DFT results

With HSE06+D3, we obtain for Rb3Fe2Cl9 (P63mc) a volume of 25 Å³ per atom.